First-principles data

Rh₃P₃I₅Cl (space group P31m) was studied in HSE06+D3(BJ), where its energy of mixing from RhPCl2 and RhPI2 in the P3m1 structure equals 17.08 meV/atom.